Calculated properties

## free-standing fluorite (Fm-3m) CeO₂(111) slab with 5 cation layers, ε_∥ = -2% (biaxial), no surface passivation
r²SCAN+rVV10 results
remark: not checked against measurements
longitudinal in-plane stress along the cell's 7.52 Å side in an equally strained bulk crystal (tension taken as positive): -5.58 GPa
in-plane stress perpendicular to the 7.52 Å cell edge in the bulk crystal at the same strain (tensile positive): -5.58 GPa
magnitude of the in-plane shear stress along the 7.52 Å cell edge in the bulk crystal at the same strain: 0.00 GPa
diagonal component of the surface stress tensor along the 7.52 Å cell edge (tension positive): 3.58 N/m
surface stress τ transverse to the 7.52 Å unit-cell edge (τ > 0 tensile): 3.57 N/m
unsigned shear surface stress along the cell's 7.52 Å side: 0.01 N/m